isolated neutral Sc–Mn atom pair, zero of energy at infinitely separated atoms, lowest electronic state obtained
functional: scalar-relativistic Hartree-Fock
remark: not checked against measurements
interaction energy (0.5 Å apart): 1003.4 eV
interaction energy (0.6 Å apart): 537.1 eV
interaction energy (0.7 Å apart): 292.7 eV
interaction energy (0.8 Å apart): 169.8 eV
interaction energy (0.9 Å apart): 104.0 eV
interaction energy (1 Å apart): 67.23 eV

low quartz (silicon dioxide), C$_{\mathrm{Si}}$ defect, C2-symmetric defect with net charge 0
functional: r²SCAN
mean distance from C to 4 O neighbours (for the defect's C): 1.391 Å
net spin moment: 0 μB

pristine amorphous HfO$_{2}$, reaction MoO2Cl2 → MoO2Cl* + Cl* (dissociative adsorption), 1.19 nm² surface cell
functional: r2SCAN+rVV10
remark: one patch of a glass that a learned potential made
zero-point correction to the reaction energy (from the separated reactants to the product): 0.05 eV

hexagonal indium(III) nitride in P6$_{3}$mc, #186, Ge_In at the (0001) I1 stacking fault, in the q = +1 charge state
functional: r²SCAN
remark: not checked against measurements
segregation energy (on the site nearest the fault plane, negative if bound, from the side of the polar fault on which the guest's energy is lower): 0.034 eV
segregation energy (on the lowest site near the fault, negative if bound, from the side of the polar fault on which the guest's energy is lower): 0.001 eV

C in Fd-3m, Hg on C's site, net spin 2 μB at charge 0 and 1 μB at charge -1
functional: r²SCAN
remark: the spin is unsure; such values missed their lab check
relaxation energy (charge 0, from the geometry of charge -1): 0.12 eV
Huang Rhys factor (charge 0, from the geometry of charge -1): 3.3
effective phonon energy (charge 0, along the 0/-1 configuration coordinate): 37 meV
relaxation energy (charge -1, from the geometry of charge 0): 0.12 eV
Huang Rhys factor (charge -1, from the geometry of charge 0): 3.2
effective phonon energy (charge -1, along the 0/-1 configuration coordinate): 37 meV

Ru(0001) with a quarter monolayer of atomic oxygen adsorbed at hcp hollows in a (2×2) arrangement, Cl atom (bonded to 2 Ru of the surface) of reacted MoO2Cl2 (split into ClMoO2 (on O and Ru) and Cl (on Ru)), surface coverage 0.99 nm⁻²
functional: r2SCAN+rVV10
remark: other products may be lower
bond length Cl-Ru (to the surface): 2.44 Å
height above the adsorbate-free surface's top heavy atom: 1.0 Å

bare a-InGaZnO$_{4}$ surface, surface Ga atom (bonded to 3 O, and to O of the adsorbate; 2.0 Å below the adsorbate-free surface's top heavy atom) beside reacted MoO2Cl2 (split into ClMoO2 (on Ga and O) and Cl (on Zn)), surface coverage 0.86 nm⁻²
functional: r2SCAN+rVV10
remark: one small patch, and a learned potential made the glass; other products may be lower
shortest bond length Ga-O: 1.78 Å
longest bond length Ga-O: 1.86 Å
bond length Ga-O (to the adsorbate): 1.89 Å

attack of aqueous F⁻, accompanied by NH$_{4}$⁺, that breaks the Si–Si bond of the Si cluster model SiH(SiH$_{3}$)$_{2}$-SiH$_{3}$, reactants plus 3 explicit H2O, preformed etchant complex conc. 1 M, associative mechanism
functional: ωB97M-V/SMD//B3LYP-D4
remark: this method missed its lab check
Gibbs energy of the product complex relative to the separated reactants (25 °C): -18.6 kJ/mol

c-silicon, As$_{\mathrm{Si}}$–C$_{\mathrm{i}}$, in the q = -1 charge state
functional: r²SCAN
remark: such values missed their lab check; one k-point can split like atoms by about 0.3 eV; the frozen core may make Si's shifts 10 to 20% too large
initial-state Si 2p binding-energy shift from the perfect crystal (one atom 2.1 Å from the defect's centre): -0.41 eV
initial-state Si 2p binding-energy shift from the perfect crystal (one atom 2.4 Å from the defect's centre): -0.32 eV
initial-state Si 2p binding-energy shift from the perfect crystal (mean over 2 atoms 2.7 Å from the defect's centre): -0.23 eV
initial-state Si 2p binding-energy shift from the perfect crystal (one atom 3.3 Å from the defect's centre): -0.17 eV
initial-state Si 2p binding-energy shift from the perfect crystal (mean over 2 atoms 3.8 Å from the defect's centre): -0.52 eV
initial-state Si 2p binding-energy shift from the perfect crystal (mean over 2 atoms 3.9 Å from the defect's centre): -0.32 eV

TiI4 adsorbed on bare α-Al2O3(0001), coverage 0.73 per nm², intact
functional: r2SCAN+rVV10
remark: partly dissociated, with a bond stretched by over 18%; at best metastable, as a reacted form is lower in r2SCAN+rVV10
net Bader charge on the adsorbate: -0.35 e
vacuum level shift on adsorption: 0.49 eV

pristine (001) facet of C54-type TiSi$_{2}$, F atom (bonded to Ti of the surface; one of 2 alike) of reacted F2 (split into 2 × F (on Ti)), surface coverage 0.64 nm⁻²
functional: r2SCAN ΔSCF on r2SCAN+rVV10 geometries
remark: its lab check passed, but had no case like this; the thin slab distorts; the surface is metastable, as it has a lower form; other products may be lower
core-level F 1s binding energy (from the Fermi level, calibrated to one measured line): 683.78 eV

clean Mo(110), reaction Mo(CO)6 → Mo(CO)5* + CO* at a full inhibitor layer of isopropanol (bound by iPrOH → C3H7O* + ½ H2; 3.9 per nm²), less one molecule per cell,, 1.54 nm² surface unit cell
functional: optB88-vdW//r2SCAN+rVV10
remark: not checked against measurements; from a constrained structure, not a true saddle; the inhibitors move aside, over an unknown barrier
transition-state energy (relative to the separated reactants): -4.12 eV
shift of the transition-state energy by the inhibitor (inhibited less uninhibited surface, each at its best site): 0.19 eV

gas-phase Si$_{2}$H$_{6}$ activation by Ru(CO)$_{3}$ through oxidative addition to yield Ru(SiH$_{3}$)$_{2}$(CO)$_{3}$
functional: ωB97X-D3(BJ)
Si-Si distance (broken bond, in the product): 3.16 Å
Si-Si Mayer bond order (broken bond, in the product): 0.06
Ru-Si distance (shorter new bond in the product): 2.33 Å
Ru-Si Mayer bond order (shorter new bond in the product): 0.95
Ru-Si distance (longer new bond in the product): 2.43 Å
Ru-Si Mayer bond order (longer new bond in the product): 0.80

free-standing h-BN monolayer with one B vacancy and one Ar atom on its surface
functional: transition-state theory on r2SCAN+rVV10
remark: not checked against measurements; rough, by a factor of ten or more; no tunnelling
log10 of the rate of crossing the barrier through the sheet in s⁻¹ (per opening, from the gas at 1 bar, 25 °C): -85.4
log10 of the prefactor for crossing the barrier through the sheet in s⁻¹ (per opening, from the gas at 1 bar, 25 °C): 5.3
log10 of the rate of crossing the barrier through the sheet in s⁻¹ (per opening, from the gas at 1 bar, 400 °C): -34.6
log10 of the prefactor for crossing the barrier through the sheet in s⁻¹ (per opening, from the gas at 1 bar, 400 °C): 5.6

P-decorated Σ9 (221)[1$\bar{1}$0] symmetric tilt grain boundary in fcc Rh, solute coverage 1.15 atoms/nm²
functional: PBEsol
remark: the same calculation in r2SCAN missed its lab check
segregation energy from its most stable site in bulk Rh (negative if bound) (most stable site): -1.65 eV

splitting of Ti(HBr)(NH$_{2}$)Br$_{2}$* into Ti(NH$_{2}$)Br$_{2}$* + HBr* on the mixed nitrogen/titanium-terminated TiN(100) surface
functional: harmonic transition-state theory on rev-vdW-DF2
remark: this method missed its lab check on barriers; freeing the products takes more than this barrier; only an estimate, as no saddle converged; a reactant or product has no intact minimum
log10 of the forward rate constant in s⁻¹ (200 °C): 10.5
log10 of the forward rate constant in s⁻¹ (300 °C): 10.9
log10 of the forward rate constant in s⁻¹ (400 °C): 11.3

atomic Cu adsorbed on Al-terminated θ-CuAl2(001) precovered with 15.7 Al per nm², 1.46 nm² cell
functional: optB88-vdW//rev-vdW-DF2
remark: the same calculation in rev-vdW-DF2 missed its lab check on clean surfaces; the surface itself rearranges; an adsorbed state may be short-lived
formation energy (against Cu(s)): -0.23 eV
change in adsorption energy from the clean surface (positive if weaker): -0.59 eV

Pd adatom on freestanding pristine 1H-MoS$_{2}$ monolayer, biaxially stretched by 4%
functional: r2SCAN+rVV10
remark: this method missed its lab check
binding energy (at its deepest site, against the free atom, positive if bound): 2.89 eV
energy relative to the free atom (at the transition state for passing through): 0.23 eV
energy relative to bulk Pd (at its deepest site): 1.55 eV
energy relative to bulk Pd (at the transition state for passing through): 4.67 eV

second transition state in the aqueous cleavage of the Si-H bond of Si(AsH2)(SiH3)(OH)-H (a cluster model of silicon with arsenic) by F⁻, 3 further explicit waters, etchant at 1 mol/L, associative path; at this point: Si-H breaks
functional: B3LYP-D4/C-PCM
Si-H distance (bond to the leaving group): 3.028 Å
magnitude of the imaginary frequency: 122 cm-1

the gas-phase dissociative electron attachment e⁻ + In(EtCp)Me → InMe + EtCp⁻
functional: B2GP-PLYP-D3(BJ)//ωB97X-D3(BJ)
remark: not checked against measurements
thermochemical threshold energy at 0 K: -0.51 eV

stepped 4H-SiC(0001) surface with bilayer steps, H-terminated except at the reaction site, reaction BH3(g) → BH2* + H* (dissociative adsorption; BH2 goes to the C atom and H to the Si atom) at an atom of a step's edge and a top atom bonded to it (bare C and bare Si), surface cell area 2.62 nm²
functional: r2SCAN+rVV10
remark: not checked against measurements; the adsorbed state is at another site
adsorption energy before reaction (negative if bound): -1.18 eV

pseudomorphic Ni on clean cubic TaN(100), 3-ML overlayer
functional: r2SCAN+rVV10
remark: includes a change of the substrate itself; a soft, vacancy-free slab, unlike the real crystal; the slab's layers can slide, which moves energies by 0.2 eV
work function: 4.19 eV
shortest distance from the first layer to substrate N: 1.95 Å
Bader charge per atom of the first layer: -0.14 e
magnitude of the top layer's Hirshfeld spin moment per atom: 1.14 μB
top layer's d-band centre relative to the Fermi level: -2.14 eV

In$_{2}$O$_{3}$ (amorphous), O atom (bonded to 3 In; 3.96 Å from the defect) at an O vacancy holding one H (charge +1; as H on metal; the missing O was bonded to 3 In; nearest metals In at 1.6 Å, In at 2.2 Å, In at 2.4 Å, In at 3.1 Å and In at 3.8 Å)
functional: r²SCAN
remark: not checked against measurements; a learned potential made the glass; includes a lasting rearrangement of the glass; without the cell's charged background, about 0.2 eV higher per unit of positive charge; with the core hole its sign may differ
initial-state O 1s binding-energy shift (relative to its element's mean in the defect-free film): -0.32 eV
initial-state O 1s binding-energy shift (relative to the same atom without the defect): 0.14 eV

B2 NiAl in Pm-3m, Sb on Al's site
functional: PBEsol
remark: not checked against measurements
relaxation volume: 7.7 Å³
slope of the formation energy with tensile biaxial strain in the (001) plane: -58 meV/%
slope of the formation energy with tensile strain under uniaxial stress along [100]: -17 meV/%

reaction [Ga(H$_{2}$O)$_{6}$]³⁺ + C$_{2}$H$_{3}$O$_{3}$⁻ ⇌ [Ga(C$_{2}$H$_{3}$O$_{3}$)(H$_{2}$O)$_{4}$]²⁺ + 2 H$_{2}$O in aqueous solution, ligand, in any protonation state: glycolate
functional: r2SCAN-D4/SMD//B3LYP-D4 with no outer waters
remark: the same calculation in ωB97M-V/SMD missed its lab check; the method's mean absolute error on like measurements is 8.8 log units
log10 of the binding constant at 25 °C: 11.6

gas-phase reaction SiBr3CH3 → SiBr2CH3 + Br
functional: r2SCAN-D4//PBE0-D3(BJ)
remark: not checked against measurements
reaction enthalpy at 298 K: 372.6 kJ/mol

clean Si(001)-(2×1) surface with Ge as the topmost atomic layer, reaction Sn (adatom) + Ge (top layer) → Sn (top layer) + Ge (adatom) (an adatom's exchange into the top layer), surface cell area 2.36 nm²
functional: transition-state theory on RPBE//r2SCAN+rVV10
remark: not checked against measurements; a spin crossing wasn't calculated; its electronic state is in doubt
log10 of the rate constant of crossing the barrier in s⁻¹ (400 °C): 5.7
log10 of the rate constant of crossing the barrier in s⁻¹ (600 °C): 7.4
log10 of the rate constant of crossing the barrier in s⁻¹ (800 °C): 8.4
log10 of the rate constant of crossing the barrier in s⁻¹ (1000 °C): 9.1

aqueous [Ba(C3H2O4)(H2O)6], distorted dodecahedral, singlet, ligand bound by 2 carboxyl O; ligand, in any protonation state: malonate
functional: ωB97M-V/SMD//B3LYP-D4 with no outer waters
intrinsic atomic orbital charge on Ba: 1.83 e
intrinsic atomic orbital charge on the malonate ligand: -1.80 e
mean intrinsic atomic orbital charge per water ligand: -0.01 e
intrinsic atomic orbital charge on the most positive H: 0.424 e

IrSi in Pnma, 0.2 at.% excess Ir
functional: PBEsol + dilute-defect thermodynamics
remark: the same calculation in r2SCAN missed its lab check on diffusion in compounds; the perfect crystal would probably distort at 0 K; the crystal distorts easily, so it may depend on the cell; may not be converged with the cell's size
effective activation energy at 300 °C of diffusion by the Si vacancy, formation plus migration (along b): 2.31 eV
effective activation energy at 300 °C of diffusion by the Ir antisite-vacancy pair, formation plus migration (along b): 1.48 eV
effective activation energy at 300 °C of diffusion by the Ir interstitial, formation plus migration (along b): 2.67 eV
effective activation energy at 300 °C of diffusion by the Si interstitial, formation plus migration (along b): 4.40 eV

O interstitial in amorphous In-Zn-O (In:Zn = 5:1), at a site where it rests at charge 0 as a peroxide ion, with O bonded to Zn at 1.98 Å, Zn at 2.05 Å, In at 2.22 Å, and O bonded to Zn at 2.01 Å, In at 2.42 Å, In at 2.44 Å
functional: HISS
remark: a learned potential made the glass; not checked against measurements, and a related check on crystals missed; a single hole may be bound too weakly; one site in one model; includes a lasting rearrangement of the glass
effective correlation energy U: -1.06 eV

hydrogenated amorphous silicon carbide (SiC:H) with 42% H (modelled as Si40C44H60), reaction Si-Si + HCl → Si-Cl + H-Si of one molecule with one Si-Si bond, mean over 3 typical bonds
functional: rev-vdW-DF2 on r2SCAN+rVV10 geometries
remark: the same calculation in r2SCAN+rVV10 missed its lab check on reaction energies; the glass is a bond-switching model; many such bonds gave no path
reaction energy (from the free gas and the empty glass, negative if favourable): 0.18 eV

CH$_{3}$CHCH$_{2}$* dissociation to CH$_{2}$CHCH$_{2}$* + H* on O/Ir(211) with 3.7 O atoms/nm², 1.09 nm² surface supercell
functional: RPBE//rev-vdW-DF2
remark: not checked against measurements
reaction energy (each species adsorbed separately): 0.15 eV